When the point defect Ir(Ga) in wurtzite gallium nitride (P6_3mc, No. 186) (charge +1, spin 1/2, about Cs symmetry, nucleus: Ga with 4 N at 1.94 to 1.99 Å, 3.25 Å from the atom with the most spin, mean of 2 alike) is calculated with PBEsol on HSE06 geometries, the nuclear quadrupole coupling constant (NQCC) of gallium-69 is 12.2 MHz and the local spin population from Voronoi analysis is 0.011 electrons.
We ran DD-PBE0 on HSE06 geometries on the Hf(Ga)–Fe(Ga) center in β-gallium oxide (C2/m, No. 12) (charge +1, spin 5/2, on the Ga site with 6 O at a mean 2.00 Å and the Ga site with 6 O at a mean 2.00 Å, about C1 symmetry, nucleus: Ga with 4 O at 1.83 to 1.86 Å, 3.29 Å from the atom with the most spin) and found that its nuclear quadrupole coupling constant (NQCC) of gallium-69 is 13.6 MHz and its local spin population from Voronoi analysis is 0.006 electrons.